{"compound": "wurtzite gallium nitride", "system": "As-F pair (As_N–F_i), charge 0, spin 1/2, about Cs symmetry, nucleus: Ga with 4 N at 1.93 to 1.95 Å, 4.5 Å from the atom with the most spin, mean of 2 alike", "method": "DD-PBE0 on HSE06 geometries", "remark": "this charge is never the stable one", "quadrupole coupling eQVzz/h of ⁶⁹Ga [MHz]": 6.54, "net spin on the atom (in its Voronoi cell) [electrons]": 0.003}